Task: estimate the r2SCAN result for tetragonal TiDySi (space group P4/nmm).
Answer: density 6.43 g/cm³, energy above the lowest-energy combination of other phases -34 meV per atom and N(EF) 0.41 per eV per atom

Q: What does r2SCAN give for tetragonal CuTa3 (space group P4/mmm)?
A: The density is 15.28 g/cm³, the energy above the lowest-energy combination of other phases is 92 meV per atom, the cohesive energy (E_coh) is 6.86 eV atom⁻¹ and the N(EF) is 0.88 per eV per atom.